Calculated properties

| Compound | Symmetry | Method | ρ_calc [g/cm3] | Atomisation energy per atom [eV/atom] | N(EF) [per eV per atom] |
|---|---|---|---|---|---|
| RuPt3 | R-3m, rhombohedral | r2SCAN | 19.19 | 5.82 | 1.351 |